First-principles data

1. WMoSe4, sheet, +1% biaxial strain in its plane: PW91 ionization potential 5.3 eV
2. HfSSe, sheet: HSE06@PBE ionization potential 6.1 eV